Computed values

At the MACE-MPA-0 (machine-learned potential) level, Ir3B2 [Imma] (-0.5% uniaxial strain along [001]) shows a mean atomic volume of 12 Å3/atom.